Computed values

With PBE0-D3(BJ)//ωB97X-D3(BJ), we obtain for the gas-phase dissociation SiBr(NMe2) → Si(NMe2) + Br (remark: not checked against measurements) a bond dissociation energy at 0 K of 3.79 eV.
Calculations on the gas-phase dissociation AsH2(OMe) → AsH(OMe) + H with r2SCAN-D4//ωB97X-D3(BJ) (remark: not checked against measurements) yield a bond dissociation energy at 0 K of 2.88 eV.
Calculations on the gas-phase dissociation SiF3(NHtBu) → SiF2(NHtBu) + F with ωB97M-V//ωB97X-D3(BJ) (remark: not checked against measurements) yield a bond dissociation energy at 0 K of 7.06 eV.
Calculations on the gas-phase dissociation Ge(CH2Ph)Cl3 → GeCl3 + CH2Ph with r2SCAN-D4//ωB97X-D3(BJ) (remark: not checked against measurements) yield a bond dissociation energy at 0 K of 2.52 eV.
With CCSD(T)//ωB97X-D3(BJ), we obtain for SiClBrI → SiBrI + Cl (gas phase) (remark: not checked against measurements) a bond dissociation energy at 0 K of 2.85 eV.
Calculations on the gas-phase dissociation AsH2(NCO) → AsH(NCO) + H with ωB97M-V//ωB97X-D3(BJ) (remark: not checked against measurements) yield a bond dissociation energy at 0 K of 2.90 eV.
With CCSD(T)//ωB97X-D3(BJ), we obtain for SiHFClI → SiFClI + H (gas phase) (remark: not checked against measurements) a bond dissociation energy at 0 K of 3.89 eV.
With PBE0-D3(BJ)//ωB97X-D3(BJ), we obtain for the gas-phase dissociation Ta(NtBu)(NEt2)2 → Ta(NtBu)(NEt2) + NEt2 (remark: not checked against measurements) a bond dissociation energy at 0 K of 3.93 eV.